First-principles data

Within r2SCAN, orthorhombic Mo2CrSi6 (space group C222, orthorhombic) is found to have a mean Bader basin volume (Mo) of 14.1 Å³, a mean Bader basin volume (Cr) of 10.2 Å³ and a mean Bader basin volume (Si) of 12.8 Å³.

NaCl-type PrO was studied in r2SCAN, where its mean Bader basin volume (Pr) equals 19.8 Å³ and its mean Bader basin volume (O) equals 13.2 Å³.

Within r2SCAN, triclinic Pd5Pt2Au2 (space group P-1, triclinic) is found to have a mean Bader basin volume (Pd) of 14.7 Å³, a mean Bader basin volume (Pt) of 16.8 Å³ and a mean Bader basin volume (Au) of 16.6 Å³.

Within r²SCAN+rVV10, FeSc4Br5 (space group P42/nnm) is found to have a mean Bader basin volume (Fe) of 26.1 Å³, a mean Bader basin volume (Sc) of 11.9 Å³ and a mean Bader basin volume (Br) of 33.1 Å³.

tetragonal Cu12Al3Si (space group P4/mmm, tetragonal) was studied in r2SCAN, where its mean Bader basin volume (Cu) equals 13.0 Å³, its mean Bader basin volume (Al) equals 7.2 Å³ and its mean Bader basin volume (Si) equals 13.4 Å³.

rhombohedral Eu3TaO6 (space group R-3, rhombohedral) was studied in r2SCAN, where its mean Bader basin volume (Eu) equals 17.8 Å³, its mean Bader basin volume (Ta) equals 9.2 Å³ and its mean Bader basin volume (O) equals 15.4 Å³.

tetragonal HfNi4Zn8 (space group I4/mmm, tetragonal) was studied in r2SCAN, where its mean Bader basin volume (Hf) equals 15.0 Å³, its mean Bader basin volume (Ni) equals 12.8 Å³ and its mean Bader basin volume (Zn) equals 13.2 Å³.

tetragonal La2Ni4GaSb3 (space group P-4m2, tetragonal) was studied in r2SCAN, where its mean Bader basin volume (La) equals 21.7 Å³, its mean Bader basin volume (Ni) equals 15.4 Å³, its mean Bader basin volume (Ga) equals 17.1 Å³ and its mean Bader basin volume (Sb) equals 23.9 Å³.

D03 Ni3Sn was studied in r2SCAN, where its mean Bader basin volume (Ni) equals 11.7 Å³ and its mean Bader basin volume (Sn) equals 15.2 Å³.

SmRuGe (space group Pnma) was studied in r2SCAN, where its mean Bader basin volume (Sm) equals 18.2 Å³, its mean Bader basin volume (Ru) equals 20.8 Å³ and its mean Bader basin volume (Ge) equals 18.8 Å³.

Na2CoAuH6 (space group P-3m1) was studied in r2SCAN, where its mean Bader basin volume (Na) equals 9.6 Å³, its mean Bader basin volume (Co) equals 10.6 Å³, its mean Bader basin volume (Au) equals 31.5 Å³ and its mean Bader basin volume (H) equals 8.1 Å³.

Within r²SCAN+rVV10, Ca2GeS4 (space group Pnma) is found to have a mean Bader basin volume (Ca) of 13.7 Å³, a mean Bader basin volume (Ge) of 13.0 Å³ and a mean Bader basin volume (S) of 33.6 Å³.

Within r2SCAN, orthorhombic Hf2ZnAl5 (space group Pbam, orthorhombic) is found to have a mean Bader basin volume (Hf) of 16.6 Å³, a mean Bader basin volume (Zn) of 17.5 Å³ and a mean Bader basin volume (Al) of 16.3 Å³.

Within r2SCAN, orthorhombic Pd4Te (space group Fdd2, orthorhombic) is found to have a mean Bader basin volume (Pd) of 16.1 Å³ and a mean Bader basin volume (Te) of 18.6 Å³.

Sc3Zn11 (space group Immm) was studied in r2SCAN, where its mean Bader basin volume (Sc) equals 12.1 Å³ and its mean Bader basin volume (Zn) equals 17.0 Å³.

Within r2SCAN, tetragonal NH4AgBr3 (space group P-4m2, tetragonal) is found to have a mean Bader basin volume (Ag) of 16.9 Å³, a mean Bader basin volume (N) of 16.6 Å³, a mean Bader basin volume (H) of 3.4 Å³ and a mean Bader basin volume (Br) of 35.5 Å³.

Within r2SCAN, Rb3AuF8 (space group P63mc) is found to have a mean Bader basin volume (Rb) of 25.8 Å³, a mean Bader basin volume (Au) of 11.5 Å³ and a mean Bader basin volume (F) of 16.1 Å³.

Pb2HIO6 (space group P1) was studied in r2SCAN, where its mean Bader basin volume (Pb) equals 21.9 Å³, its mean Bader basin volume (H) equals 2.1 Å³, its mean Bader basin volume (I) equals 8.6 Å³ and its mean Bader basin volume (O) equals 14.7 Å³.

monoclinic BaAs2S4 (space group P21/c, monoclinic) was studied in r²SCAN+rVV10, where its mean Bader basin volume (Ba) equals 26.0 Å³, its mean Bader basin volume (As) equals 19.0 Å³ and its mean Bader basin volume (S) equals 27.4 Å³.

orthorhombic LiGeNbO5 (space group Pnma, orthorhombic) was studied in r2SCAN, where its mean Bader basin volume (Li) equals 3.2 Å³, its mean Bader basin volume (Ge) equals 7.8 Å³, its mean Bader basin volume (Nb) equals 9.2 Å³ and its mean Bader basin volume (O) equals 15.6 Å³.

Within r2SCAN, orthorhombic Ge2ON2 (space group Imm2, orthorhombic) is found to have a mean Bader basin volume (Ge) of 8.6 Å³, a mean Bader basin volume (O) of 17.2 Å³ and a mean Bader basin volume (N) of 17.0 Å³.

hexagonal SrCaSi (space group P-62m, hexagonal) was studied in r2SCAN, where its mean Bader basin volume (Sr) equals 22.6 Å³, its mean Bader basin volume (Ca) equals 16.8 Å³ and its mean Bader basin volume (Si) equals 51.6 Å³.

Within r2SCAN, rhombohedral Sc4Cu2AuAl (space group R-3m, rhombohedral) is found to have a mean Bader basin volume (Sc) of 11.7 Å³, a mean Bader basin volume (Cu) of 22.2 Å³, a mean Bader basin volume (Au) of 31.0 Å³ and a mean Bader basin volume (Al) of 24.3 Å³.

Within r2SCAN, monoclinic Rb2K2RhO4 (space group C2/m, monoclinic) is found to have a mean Bader basin volume (Rb) of 25.8 Å³, a mean Bader basin volume (K) of 19.5 Å³, a mean Bader basin volume (Rh) of 17.1 Å³ and a mean Bader basin volume (O) of 17.1 Å³.

Within r2SCAN, rhombohedral V5Zn2C3 (space group R-3m, rhombohedral) is found to have a mean Bader basin volume (V) of 9.3 Å³, a mean Bader basin volume (Zn) of 17.2 Å³ and a mean Bader basin volume (C) of 10.5 Å³.

ScZrAu6 (space group Pmm2) was studied in r2SCAN, where its mean Bader basin volume (Sc) equals 10.3 Å³, its mean Bader basin volume (Zr) equals 12.9 Å³ and its mean Bader basin volume (Au) equals 20.3 Å³.

tetragonal CuInGa4Te8 (space group P-42m, tetragonal) was studied in r²SCAN+rVV10, where its mean Bader basin volume (Cu) equals 17.0 Å³, its mean Bader basin volume (In) equals 24.3 Å³, its mean Bader basin volume (Ga) equals 18.4 Å³ and its mean Bader basin volume (Te) equals 39.1 Å³.

monoclinic K2Y2HfSe6 (space group C2/m, monoclinic) was studied in r²SCAN+rVV10, where its mean Bader basin volume (K) equals 22.0 Å³, its mean Bader basin volume (Y) equals 15.0 Å³, its mean Bader basin volume (Hf) equals 13.4 Å³ and its mean Bader basin volume (Se) equals 38.4 Å³.

Within r2SCAN, Bi2PtIrO8 (space group P2/m) is found to have a mean Bader basin volume (Bi) of 15.8 Å³, a mean Bader basin volume (Pt) of 13.6 Å³, a mean Bader basin volume (Ir) of 12.4 Å³ and a mean Bader basin volume (O) of 12.7 Å³.

Within r2SCAN, tetragonal Ta5Mn4Ru (space group P4/mmm, tetragonal) is found to have a mean Bader basin volume (Ta) of 14.3 Å³, a mean Bader basin volume (Mn) of 13.7 Å³ and a mean Bader basin volume (Ru) of 17.9 Å³.

Within r2SCAN, Y2NiSi3 (space group P6/mmm) is found to have a mean Bader basin volume (Y) of 15.4 Å³, a mean Bader basin volume (Ni) of 18.1 Å³ and a mean Bader basin volume (Si) of 20.6 Å³.

Within r²SCAN+rVV10, orthorhombic NO3Br (space group P212121, orthorhombic) is found to have a mean Bader basin volume (N) of 5.7 Å³, a mean Bader basin volume (Br) of 29.5 Å³ and a mean Bader basin volume (O) of 13.7 Å³.